DFT results

Within B2GP-PLYP-D3(BJ)//ωB97X-D3(BJ), gaseous BMe2(OiPr) (name: isopropoxydimethylborane) (remark: not checked against measurements) is found to have an ionization energy without geometry relaxation of 10.12 eV and a first adiabatic ionization energy of 9.32 eV. Within r²SCAN+rVV10, polar o-ZrO2 with 6.25% of the cations replaced by Y and 1.56% of the O sites left vacant as compensation ((111) film at -1% biaxial strain, one quasi-random Zr30Y2O63 cell) is found to have a volume per cation of 33.90 Å^3, an average anion off-centring along the polar direction, relative to the fluorite sites of 0.275 Å and a mean biaxial stress (tension positive) of -3.5 GPa.